* MgGe2Sn3O6 (space group P4mm): rev-vdW-DF2 E_form -1.52 eV/atom
* hexagonal NiMo3C2 (space group P63/mmc, no. 194): GGA-PBE E_form 0.12 eV/atom
* orthorhombic BaSr3HF7 (space group Amm2, no. 38): SevenNet-0 (machine-learned potential) E_form -3.47 eV/atom
* wurtzite InN: DFT-LDA (remark: doubtful: it includes the strain energy of another functional's geometry) E_form -0.20 eV/atom; vs measured: formation enthalpy -4.8 kcal/mol (298 K)
* orthorhombic AlCsSeTe (space group Fmmm, no. 69): PET-OMAD-S (machine-learned potential) E_form -0.93 eV/atom
* trigonal Sn3S5Se (space group P3m1, no. 156): r2SCAN+D3(BJ) (remark: doubtful: it includes the strain energy of another functional's geometry) E_form -0.57 eV/atom
* monoclinic Cu7TlO4 (space group P2/m, no. 10): r2SCAN+rVV10 E_form -0.51 eV/atom
* orthorhombic AlW2N3 (space group Immm, no. 71): GGA-PBE (remark: doubtful: it includes the strain energy of another functional's geometry) E_form -0.56 eV/atom
* rhombohedral GeSb2S2Te2 (space group R3m, no. 160): rev-vdW-DF2 E_form -0.03 eV/atom
* orthorhombic AlGa3As3Sb (space group Pmm2, no. 25): PET-MAD-S 1.6 (machine-learned potential) E_form -0.42 eV/atom
* WVC2 (space group Pmm2): revPBE E_form -0.13 eV/atom
* monoclinic Nb3ZrSi4 (space group Pm, no. 6): GGA-PBE E_form -0.65 eV/atom